When SnSi₅Ge₆ in #5 (uniaxial [010] strain of +3%) is calculated with PBE, the volume is 23.6 Å³ per atom.
We ran PET-OMat-S (machine-learned potential) on Sb₂GaP₂As in #8 and found that its volume is 29.2 Å³ per atom.
When Cd₃ZnS₄ in #8 is calculated with RPBE+SOC, the theoretical smallest direct gap is 1.489 eV.
When PdBi₂S₆ in #12 is calculated with LDA, the volume is 22.7 Å³ per atom.
When In₂GaPAs₂ in #156 (uniaxial [0001] strain of +2%) is calculated with PBE, the volume is 27.2 Å³ per atom.
When HfSi₃C₄ in #160 is calculated with PET-OMAD-S+D3(BJ) (machine-learned potential) (remark: without LO-TO splitting), the highest zone-center phonon frequency is 915 cm⁻¹.
When KCdSb in P4/nmm (+2% biaxial strain in the (001) plane) is calculated with WC (remark: doubtful), the energy relative to the unstrained cell is 4.209 meV/atom.
We ran LDA on TaWCrC in #164 (P3̄m1 chemical order, 17% hetero-pairs) and found that its formation energy is 0.06 eV per atom.
We ran PBE on a 2D sheet of InSe (uniaxially strained in-plane by +2.4%, normal to a shortest lattice vector) and found that its electron affinity is 4.61 eV.
When lithiophilite (LiMnPO₄) (under uniaxial strain of +3% in the [001] direction, other dimensions fixed) is calculated with PBEsol (remark: not the ground state), the mean distance to the nearest neighbour is 1.718 Å, the shortest distance from O to its first shell of neighbours is 1.538 Å and the longest distance from O to its first shell of neighbours is 1.570 Å.
When Pt4SSe4Te3 in Cm (+3.6% biaxial strain in the (001) plane) is calculated with PBE+D3(BJ), the volume is 22.5 Å³ per atom.
We ran PBE on AgCrSSe in #160 and found that its theoretical band gap is 0.55 eV.
We ran revPBE on Mn₂Fe₅Pt in #38 (remark: doubtful: it includes the strain energy of another functional's geometry) and found that its formation energy is 0.08 eV per atom.
When Ti₂NiSi₆ in #71 is calculated with MACE-MPA-0 (machine-learned potential), the lowest optical phonon at the zone centre (negative if imaginary) is 64.01 cm⁻¹.
When NbCoB in #189 is calculated with PET-OMat-S (machine-learned potential), the shear modulus (Hill average) is 137.0 GPa, the Young's modulus (Hill average) is 347.4 GPa, the elastic constant C11 is 416.1 GPa, the elastic constant C12 is 141.7 GPa, the elastic constant C13 is 191.8 GPa and the elastic constant C33 is 361.3 GPa.
We ran PET-OMat-S (machine-learned potential) on PbGe in #216 (under 4 GPa pressure) and found that its bulk modulus is 53 GPa.